DFT results

Formula & Space group & System & Theory & Result \\
\hline
WSTe & R3m & at 3 GPa & r2SCAN+D3(BJ) & change in volume -5.090 % \\
Zn3InAlS6 & R3m & - & HSE06+D3(BJ) & mean electron effective mass 0.25 electron masses \\